Simulation summary

InGaZnO4 (amorphous, low density, 4.75 g/cm³), O atom (bonded to 1 Ga and 2 Zn; 3.17 Å from the defect) at an O vacancy holding one H (charge -1; as H on metal; the missing O was bonded to 2 In and 1 Zn; nearest metals In at 2.1 Å, In at 2.1 Å, Zn at 2.2 Å, Zn at 2.7 Å and Zn at 3.6 Å) / LAK on r2SCAN geometries (remark: such values missed their lab check; a learned potential made the glass; metals trap two of the electrons, and in HSE06 such forms are almost never as stable as charge +1) / oxygen-17 quadrupolar coupling C_Q 4.13 MHz
(10-14) surface of CoCl2 with one extra CoCl2 unit, reaction Co(CO)* + 2 Cl* → CoCl2(CO)(g) at the added Co atom (originally bonded to 4 Cl), simulation cell with a 1.49 nm² cross-section parallel to the surface / rev-vdW-DF2//r2SCAN+rVV10 (remark: not checked against measurements; another spin state is close in energy) / etch product desorption energy 1.44 eV
gaseous B(NH2)3, name: triaminoborane / PBE0-D3(BJ)//ωB97X-D3(BJ) / vertical IE 8.84 eV
*BH2Br → *BH2 + *Br over Mo(321) / r2SCAN+rVV10//rev-vdW-DF2 (remark: not checked against measurements) / ΔE of reaction with adsorbates at infinite separation -1.68 eV
gas-phase dissociative ionization e⁻ + MoO2(Me-amd)2 → MoO(Me-amd)2⁺ + O + 2 e⁻, Me-amd: N,N'-dimethylacetamidinato / PBE0-D3(BJ)//ωB97X-D3(BJ) (remark: not checked against measurements) / 0 K thermochemical threshold energy 10.43 eV
elemental silicon-I, complex of a substitutional boron impurity and an interstitial carbon atom (B_Si–C_i), energetically preferred configuration in each charge state / HSE06 / P_min (q = 0), lowest principal value of the elastic dipole tensor Pij (P > 0 for expansion) -7.8 eV / second-largest principal component of the elastic dipole tensor for charge state 0 (positive if the defect expands the lattice) -3.2 eV / maximum eigenvalue of the elastic dipole tensor Pij for q = 0 (positive = expansive) 7.3 eV
As dangling bond with mixed Al/Ga/In back bonds (one of each) near the As-terminated In0.5Ga0.5As(001)/Al2O3 interface, 1.1 Å into the In0.5Ga0.5As from interface 1, the upper As-terminated (001) face of In0.5Ga0.5As against Al2O3, total charge -1, reaction: As-H + H in a bond of the channel → bare As + H2 / r²SCAN (remark: one path at one site in one model; the bonds that change differ from those named; the H2 is bound to the site; the end is hardly a minimum; only H's modes are counted, with one too many at the saddle; not checked against measurements) / zero-point energy contribution to the forward reaction barrier for hydrogen (¹H) 0.046 eV / zero-point energy contribution to the forward reaction barrier for deuterium 0.033 eV / zero-point energy correction to the reverse barrier for hydrogen 0.001 eV / ΔZPE of the reverse barrier with deuterium 0.001 eV / zero-point energy of the products minus that of the reactants, with hydrogen 0.045 eV / ΔZPE of reaction for D 0.032 eV
Pca21-phase HfO2 with Mo on 12.5% and vacancies on 6.25% of the cation sites, the vacancies compensating the dopant charge, mechanically free, single SQS configuration Hf26Mo4O64, uniform polarization flip, spacer layers turn polar and polar layers turn into spacers / HSE06 on r2SCAN+rVV10 geometries / calculated band gap (at the transition state) 3.63 eV
amorphous multicomponent oxide with In, Ga and Zn cations in a mole ratio of 10:1:1, H atom (neighbours In at 1.87 Å (which has 4 O), In at 1.95 Å (4 O); nearest O at 2.76 and 2.82 Å) at an O vacancy holding one H (charge 0; as H on metal; the missing O was bonded to 4 In; nearest metals In at 1.9 Å, In at 2.3 Å, Zn at 2.6 Å, In at 2.8 Å and In at 2.9 Å) / r²SCAN (remark: a learned potential made the glass; it may ionize in a larger cell; this form is never the stable one in HSE06) / l = 0 component of the spin population in the atom's PAW augmentation sphere 0.008 electrons
initially clean AlN(10-10) after adsorption of 13.0 Cl atoms per nm², removal of one surface atom as AlCl3(g), simulation cell with a 0.93 nm² cross-section parallel to the surface / rev-vdW-DF2//r2SCAN+rVV10 (remark: not checked against measurements; a rebuilt layer, which a real surface needn't reach; an upper bound) / energy cost of removal at the easiest site found, with any ligands abstracted from the surface 0.95 eV
parallel bilayer of H-MoTe2 with its upper layer shifted 1/6 of the cell's long diagonal from AbA AbA stacking, under a vertical pressure of 4 GPa, sites lettered from the bottom, anions in capitals, AbA BcB is at 1/3 / r2SCAN+rVV10 (remark: not checked against measurements) / ΔH relative to AbA BcB 157.29 meV per unit cell / vdW gap d_vdW (atomic plane to atomic plane) 3.510 Å / dipole potential step (upper vacuum relative to lower vacuum) -21.9 mV
an isolated pair of neutral In and W atoms, lowest electronic state found, relative to the separate atoms / scalar-relativistic r2SCAN (remark: not checked against measurements; lacks spin-orbit coupling, which matters here) / E_int at R = 1.1 Å 176.2 eV / E_int at R = 1.2 Å 116.1 eV / E_int at R = 1.3 Å 77.11 eV / E_int at R = 1.4 Å 50.98 eV / E_int at R = 1.5 Å 33.67 eV / E_int at R = 1.6 Å 22.19 eV
Zr at the Cu(111)/bcc Ta(110) coincidence interface, energetically most stable site, one solute per 0.78 nm², matched 14:10 in surface cells, 10.2° rotated, Ta at 3.1% and -2.7% strain / r²SCAN (remark: an idealized interface, with no sites tried inside the Ta) / shortest Zr-Cu distance from the solute 2.60 Å / QTAIM charge of the Zr solute 1.51 e / Voronoi volume VV of solute Zr 13.4 Å^3
amorphous multicomponent oxide with In, Ga and Zn cations in a mole ratio of 1:3:2, Ga atom (bonded to 4 O; 3.00 Å from the defect) at interstitial H (charge -1; as H on metal; nearest metals Ga at 1.6 Å, Zn at 1.8 Å, Ga at 3.0 Å, Ga at 3.3 Å and Zn at 3.4 Å) / HSE06 on r2SCAN geometries (remark: such values missed their lab check; a learned potential made the glass; usually not the lowest form at this charge) / ⁷¹Ga C_Q 20.8 MHz
the second intermediate in the aqueous cleavage of the Si-F bond of SiF3-F by HO2⁻ (keeping its O-O bond), 3 further explicit waters, etchant at 1 mol/L, associative path; at this point: adduct / B3LYP-D4/C-PCM / distance between the central Si and the leaving F 1.684 Å
gas-phase reaction RhCp(chd) + NH3 → Rh(NH2)(chd) + CpH, chd: 1,3-cyclohexadiene / transition-state theory on PBE0-D3(BJ)//ωB97M-V (remark: not checked against measurements; the saddle lies below the separated products; the barrier from the reactants' complex may be much higher) / log10 of the pseudo-first-order rate constant in s⁻¹ at 100 Pa of co-reactant and 200 °C -14.7 / log10 of the pseudo-first-order rate constant in s⁻¹ at 100 Pa of co-reactant and 300 °C -11.7 / log10 of the pseudo-first-order rate constant in s⁻¹ at 100 Pa of co-reactant and 400 °C -9.6
amorphous multicomponent oxide with In, Ga and Zn cations in a mole ratio of 4:2:3, O atom (bonded to 1 Ga and 3 Zn; 3.22 Å from the defect) at an O vacancy holding one H (charge +1; as H on metal; the missing O was bonded to 3 In; nearest metals In at 2.0 Å, In at 2.5 Å, Zn at 2.8 Å, In at 2.9 Å and In at 3.3 Å) / r²SCAN (remark: such values missed their lab check; a learned potential made the glass) / oxygen-17 quadrupolar coupling C_Q -3.70 MHz / EFG tensor asymmetry 0.63
nitrogen vacancy near the Si3N4/Si(001) interface, depth 2.1 Å from interface 1 into amorphous Si3N4, site bonded to 3 Si, EF at VBM(Si), relative to gas-phase N2 molecules / HSE06 (remark: one site in one model; not checked against measurements) / ΔHf (q = +1) 3.20 eV / ΔHf (q = 0) 3.79 eV / ΔHf (q = -1) 5.14 eV
gaseous MoF5(NCO), name: pentafluoro(isocyanato)molybdenum / PBE0-D3(BJ)//ωB97X-D3(BJ) (remark: not checked against measurements) / vertical IE 12.27 eV / adiabatic ionization potential 11.21 eV / EA_v 3.66 eV
gas-phase dissociative ionization e⁻ + Zr(OMe)4(OH2) → Zr(OMe)4 + H2O⁺ + 2 e⁻ / ωB97M-V//ωB97X-D3(BJ) (remark: not checked against measurements) / 0 K thermochemical threshold energy 12.87 eV
P42/nmc tetragonal Hf0.5Zr0.5O2, Yb on 12.5% of cation sites, compensating O vacancies on 3.12% of O sites, σ = 0, single SQS configuration, Hf14Zr14Yb4O62 / LDA (remark: not checked against measurements) / shortest pseudocubic lattice parameter 5.050 Å / length of the middle pseudocubic axis 5.051 Å / length of the longest pseudocubic cell edge 5.069 Å
the 180° domain wall on (010) in polar orthorhombic (Pca21) ZrO2, with the tetragonal pattern reversed and the polar layers shifted by half a cell, strained across the polar axis by 0% along a and +3% along b / r²SCAN (remark: not checked against measurements) / ΔP across the wall (O staying in its cation tetrahedron) 92.8 μC/cm2
amorphous Ga-Zn oxide (Ga:Zn = 1:2), Zn atom (neighbours O at 1.92, 2.00, 2.02 and 2.04 Å; nearest metal Zn at 2.74 Å; 2.19 Å from the defect) at an O vacancy (charge +1; the missing O was bonded to 1 Ga and 3 Zn; nearest metals Zn at 1.6 Å, Zn at 1.9 Å, Zn at 2.2 Å, Ga at 3.2 Å and Zn at 3.2 Å) / r²SCAN (remark: a learned potential made the glass; this form is never the stable one in HSE06) / l = 0 component of the spin population in the atom's PAW augmentation sphere 0.004 electrons / spin-up minus spin-down p occupancy of the atom's PAW sphere 0.006 electrons / on-site d spin population (PAW sphere) 0.014 electrons
S in place of one Ni atom 1.7 Å below the ferromagnetic Ni(100) surface, S relaxes off the site / rev-vdW-DF2 (remark: this method missed its lab check on pure metals; metastable, as the impurity lies over 1 eV lower away from the site) / E_sub (S vs. H2S(g) − H2(g), Ni vs. FM solid Ni) 0.03 eV / energy of segregation from the corresponding site 5.2 Å deep to this site (negative if favorable) -0.22 eV